Crystal, System, Method, Remark, Isotropic ⁶⁹Ga hyperfine coupling [MHz], Principal ⁶⁹Ga hyperfine value (smallest in size) [MHz], Principal ⁶⁹Ga hyperfine value (middle in size) [MHz], Principal ⁶⁹Ga hyperfine value (largest in size) [MHz]
InGaZnO4 in the amorphous state, "Ga atom (neighbours O at 1.85, 1.85 and 1.88 Å; nearest metal Zn at 2.69 Å; 1.95 Å from the defect) with the most spin in its sphere at an O vacancy (charge +1; the missing O was bonded to 1 In, 1 Ga and 1 Zn; nearest metals Zn at 1.9 Å, Ga at 2.0 Å, In at 2.6 Å, Ga at 2.6 Å and In at 2.9 Å)", HSE06 on r²SCAN geometries, not checked against measurements; a learned potential made the glass; it may ionize in a larger cell; this method's Ga and In couplings were 30 to 70% too small in two measured radicals; the isotropic part lacks core polarization; this form is never the stable one in HSE06, 2124, 2047, 2048, 2278
amorphous phase of In-Ga-Zn-O with 1:4:1 cation stoichiometry, "Ga atom (neighbours O at 1.81, 1.83, 1.83 and 1.86 Å; nearest metal Zn at 3.07 Å; 4.37 Å from the defect) at an O vacancy (charge +1; the missing O was bonded to 2 Ga and 1 Zn; nearest metals Zn at 1.8 Å, Ga at 1.8 Å, Ga at 2.3 Å, Zn at 3.5 Å and In at 3.6 Å)", HSE06 on r²SCAN geometries, not checked against measurements; a learned potential made the glass; this method's Ga and In couplings were 30 to 70% too small in two measured radicals; the isotropic part lacks core polarization; this form is never the stable one in HSE06, 52.4, 49.5, 49.8, 57.9
amorphous In-Ga-O with In:Ga = 1:2, "Ga atom (neighbours O at 1.84, 1.94, 1.95 and 1.97 Å; nearest metal Ga at 2.68 Å; 1.86 Å from the defect) at an O vacancy (charge +1; the missing O was bonded to 3 Ga; nearest metals Ga at 1.6 Å, Ga at 1.9 Å, Ga at 2.2 Å, In at 3.2 Å and Ga at 3.7 Å)", r²SCAN, not checked against measurements; a learned potential made the glass; this method's Ga and In couplings were 30 to 70% too small in two measured radicals; the isotropic part lacks core polarization; this form is never the stable one in HSE06, 705, 667, 668, 779
amorphous Ga-Zn oxide (Ga:Zn = 1:1), "Ga atom (neighbours O at 1.82, 1.83, 1.84 and 1.88 Å; H at 2.08 Å; nearest metal Zn at 2.87 Å; 2.0 Å from the defect) at an O vacancy holding two H (charge +1; as two H on metals; the missing O was bonded to 2 Ga and 1 Zn; nearest metals Ga at 2.0 Å, Zn at 2.0 Å, Ga at 2.4 Å, Zn at 3.1 Å and Ga at 3.2 Å)", r²SCAN, a learned potential made the glass; the structure isn't a minimum in HSE06; this method's Ga and In couplings were 30 to 70% too small in two measured radicals; the isotropic part lacks core polarization; this form is never the stable one in HSE06, -50.2, -37.3, -53.9, -59.3